Q: What does HSE06 give for a vacancy of C next to a vacancy of C in 4H-SiC in P63mc (4H polytype, charge +1, spin 1/2, on the hexagonal site of C and the quasi-cubic site of C, about Cs symmetry, nucleus: C with 4 Si at 1.87 to 1.90 Å, 1.88 Å from the atom with the most spin, mean of 2 alike)?
A: The ¹³C hyperfine A-tensor eigenvalue closest to zero is 4.34 MHz, the intermediate-magnitude principal value of the ¹³C hyperfine tensor is 4.78 MHz, the largest-magnitude principal component of the carbon-13 HFC tensor is 10.3 MHz and the core polarisation term of the ¹³C isotropic HFCC is -1.58 MHz.

Task: estimate the HSE06 result for Al on Si's site next to C on Si's site in α-quartz SiO2 in P3221 (charge +1, spin 1, about C1 symmetry, nucleus: C with 3 O at 1.25 to 1.29 Å, part of the defect, 2.52 Å from the atom with the most spin).
Answer: ¹³C hyperfine A-tensor eigenvalue closest to zero -0.43 MHz, intermediate-magnitude principal value of the ¹³C hyperfine tensor 0.74 MHz, largest-magnitude principal component of the carbon-13 HFC tensor -0.81 MHz and core polarisation term of the ¹³C isotropic HFCC 0.03 MHz

Q: What does HSE06 give for Cl on C's site in C in Fd-3m (charge +2, spin 1/2, about C3v symmetry, nucleus: C with 4 C at 1.52 to 1.54 Å, 3.67 Å from the atom with the most spin, mean of 3 alike)?
A: The ¹³C hyperfine A-tensor eigenvalue closest to zero is 9.50 MHz, the intermediate-magnitude principal value of the ¹³C hyperfine tensor is 9.69 MHz, the largest-magnitude principal component of the carbon-13 HFC tensor is 13.6 MHz and the core polarisation term of the ¹³C isotropic HFCC is -0.95 MHz.

Task: estimate the HSE06 result for F_i-C_Si in diamond cubic Si (charge 0, spin 1/2, about Cs symmetry, nucleus: C with 4 Si at 1.95 to 2.01 Å, part of the defect, 1.95 Å from the atom with the most spin) (remark: this charge is never the stable one; probably depends on the cell's size).
Answer: ¹³C hyperfine A-tensor eigenvalue closest to zero 85.7 MHz, intermediate-magnitude principal value of the ¹³C hyperfine tensor 86.4 MHz, largest-magnitude principal component of the carbon-13 HFC tensor 88.0 MHz and core polarisation term of the ¹³C isotropic HFCC 1.69 MHz

Task: estimate the HSE06 result for interstitial C in α-Al2O3 in R-3c (charge +3, spin 1/2, about C1 symmetry, nucleus: C with 3 O at 1.36 to 1.38 Å and 1 Al at 2.24 Å, part of the defect and with the most spin) (remark: a lower, rearranged state exists).
Answer: ¹³C hyperfine A-tensor eigenvalue closest to zero 523 MHz, intermediate-magnitude principal value of the ¹³C hyperfine tensor 524 MHz, largest-magnitude principal component of the carbon-13 HFC tensor 743 MHz and core polarisation term of the ¹³C isotropic HFCC -72.3 MHz

Q: What does HSE06 give for N_O-C_O in m-HfO2 (charge 0, spin 1/2, on the O site with 4 Hf at a mean 2.20 Å and the O site with 3 Hf at a mean 2.08 Å, about C1 symmetry, nucleus: C with 1 N at 1.46 Å and 3 Hf at 2.14 to 2.31 Å, part of the defect and with the most spin) (remark: this charge is never the stable one)?
A: The ¹³C hyperfine A-tensor eigenvalue closest to zero is 4.64 MHz, the intermediate-magnitude principal value of the ¹³C hyperfine tensor is 8.44 MHz, the largest-magnitude principal component of the carbon-13 HFC tensor is 161 MHz and the core polarisation term of the ¹³C isotropic HFCC is -58.8 MHz.

Task: estimate the HSE06 result for P_Si-C_N in β-Si3N4 (charge -1, spin 1/2, on the N site with 3 Si at a mean 1.74 Å, about Cs symmetry, nucleus: C with 1 P at 1.71 Å and 2 Si at 1.78 Å, part of the defect, 1.71 Å from the atom with the most spin) (remark: this charge is never the stable one).
Answer: ¹³C hyperfine A-tensor eigenvalue closest to zero -1.84 MHz, intermediate-magnitude principal value of the ¹³C hyperfine tensor -7.39 MHz, largest-magnitude principal component of the carbon-13 HFC tensor -7.80 MHz and core polarisation term of the ¹³C isotropic HFCC -1.52 MHz